r2SCAN+D3(BJ) gives AsBrTe [#186] (remark: without LO-TO splitting) a highest zone-center phonon frequency of 244 cm-1.